Calculated properties

[SevenNet-0 (machine-learned potential)] C1 Co1 Mn1 Si2 Y2 (Cm, #8): Hill shear modulus = 49.05 GPa, E_VRH = 129.6 GPa, VRH Poisson's ratio = 0.321, polycrystalline longitudinal elastic wave velocity vl = 5.884 km s⁻¹, isotropic aggregate VS = 3.020 km s⁻¹, Debye characteristic temperature from elastic data = 400.7 K